Computed values

PbTi3, thin film exposing the (0001) face, ~10 Å thick, outermost Pb replaced by Sn
functional: r2SCAN meta-GGA
remark: doubtful
work function Φ: 4.21 eV